First-principles data

tetragonal Ta2VW3 intermetallic [P4/mmm, No. 123], (110) facet, t_film = 4.5 Å | r2SCAN | γ_surf: 3.09 J m-2
orthorhombic SrMg2Rh intermetallic [Cmcm, No. 63], (001) facet, t_film = 4.0 Å | r2SCAN | γ_surf: 0.78 J m-2
rhombohedral barium lead fluoride (BaPbF6) [R-3, No. 148], (11-20) facet, t_film = 3.7 Å | PBEsol | γ_surf: 0.22 J m-2
Ni2CuSn4 [R-3m], (10-11) surface, 7.1 Å film | r2SCAN | γ_surf: 0.86 J m-2
monoclinic ZrTa5Ru6 intermetallic [P2/m, No. 10], (001) facet, t_film = 6.8 Å | r2SCAN | γ_surf: 2.35 J m-2
orthorhombic calcium zirconium oxide (CaZrO3) [Cmcm, No. 63], (010) facet, t_film = 10.3 Å | rigid-ion Morse (force field) | γ_surf: 1.89 J m-2
tetragonal Ti3Mo2Al intermetallic [P4/mmm, No. 123], (101) facet, t_film = 12.1 Å | optB88-vdW (remark: doubtful: it includes the strain energy of another functional's geometry) | γ_surf: 2.55 J m-2
hexagonal manganese iron silicide (MnFeSi) [P-62m, No. 189], (10-10) facet, t_film = 10.9 Å | PBEsol | γ_surf: 2.75 J m-2
hexagonal titanium palladium germanide (TiPdGe) [P63mc, No. 186], (10-10) facet, t_film = 10.9 Å | r2SCAN | γ_surf: 1.92 J m-2
Ag3Sn [P63/mmc], (10-10) surface, 10.3 Å film | HSE06 (remark: doubtful: it includes the strain energy of another functional's geometry) | γ_surf: 0.69 J m-2
trigonal Ca2Ag6Zn intermetallic [P-3m1, No. 164], (0001) facet, t_film = 12.1 Å | r2SCAN+D3(BJ)-ATM | γ_surf: 0.92 J m-2
tetragonal ordered Ta0.5Nb0.5Mo(110) [P4/mmm, No. 123], t_film = 9.0 Å | rMS-RPBEl (remark: doubtful: it includes the strain energy of another functional's geometry) | γ_surf: 2.75 J m-2
tetragonal barium vanadium nickel phosphide (BaVNiP2) [I-4m2, No. 119], (100) facet, t_film = 7.7 Å | HSE06 (remark: doubtful: it includes the strain energy of another functional's geometry) | γ_surf: 1.17 J m-2
SrMgLaIn [F-43m], (110) surface, 8.4 Å film | PET-OMAD-S (machine-learned potential) | γ_surf: 0.55 J m-2
hexagonal CoNi3 intermetallic [P-6m2, No. 187], (11-20) facet, t_film = 6.1 Å | HSE06 (remark: doubtful: it includes the strain energy of another functional's geometry) | γ_surf: 1.53 J m-2
Y6SiTe3S2 [C2/m], (010) surface, 12.2 Å film | rev-vdW-DF2 (remark: doubtful: it includes the strain energy of another functional's geometry) | γ_surf: 1.02 J m-2
hexagonal Zr2Co3Al intermetallic [P63/mmc, No. 194], (10-10) facet, t_film = 4.4 Å | PBEsol | γ_surf: 2.48 J m-2
rhombohedral InGa2BAs4(11-20) [R3m, No. 160], t_film = 9.8 Å | HSE03 (remark: doubtful: it includes the strain energy of another functional's geometry) | γ_surf: 0.34 J m-2
cubic ZrAu2Ga intermetallic [Fm-3m, No. 225], (110) facet, t_film = 9.3 Å | r2SCAN | γ_surf: 1.12 J m-2
tetragonal ordered Sr0.5Ca1.5Zn(110) [P4mm, No. 99], t_film = 7.9 Å | optPBE-vdW (remark: doubtful: it includes the strain energy of another functional's geometry) | γ_surf: 0.57 J m-2
monoclinic Ga6PAs5(100) [C2, No. 5], t_film = 11.9 Å | HSE06 | γ_surf: 0.67 J m-2
trigonal NbW4Mo intermetallic [P3m1, No. 156], (11-20) facet, t_film = 9.0 Å | PET-OMAD-S (machine-learned potential) | γ_surf: 3.22 J m-2
tetragonal MoIr8 intermetallic [I4/mmm, No. 139], (100) facet, t_film = 16.3 Å | r2SCAN | γ_surf: 3.22 J m-2
SrLaSi3 [Cmcm], (100) surface, 9.0 Å film | PET-MAD-S 1.6 (machine-learned potential) | γ_surf: 1.11 J m-2
tetragonal Sc5CN4(110) [I4/m, No. 87], t_film = 10.1 Å | HSE06 (remark: doubtful: it includes the strain energy of another functional's geometry) | γ_surf: 1.96 J m-2
tetragonal FeRhNi2 intermetallic [I4/mmm, No. 139], (100) facet, t_film = 8.9 Å | PBEsol | γ_surf: 2.65 J m-2
tetragonal Sc5Pt4Zn intermetallic [P4/mmm, No. 123], (110) facet, t_film = 9.4 Å | r2SCAN | γ_surf: 1.33 J m-2
trigonal sodium lithium cobalt hydride (Na2LiCoH6) [P-3m1, No. 164], (11-20) facet, t_film = 5.0 Å | r2SCAN | γ_surf: 0.41 J m-2
Ti2Pt3 [Cmcm], (010) surface, 7.1 Å film | MACE-MPA-0 (machine-learned potential) | γ_surf: 1.44 J m-2
tetragonal Ag8Al intermetallic [I4/mmm, No. 139], (001) facet, t_film = 6.1 Å | optB88-vdW (remark: doubtful: it includes the strain energy of another functional's geometry) | γ_surf: 1.18 J m-2
orthorhombic Ba3Rh intermetallic [Cmcm, No. 63], (110) facet, t_film = 12.2 Å | r2SCAN | γ_surf: 0.49 J m-2
tetragonal FeRhPd intermetallic [P4/nmm, No. 129], (100) facet, t_film = 4.0 Å | LDA (remark: doubtful: it includes the strain energy of another functional's geometry) | γ_surf: 2.79 J m-2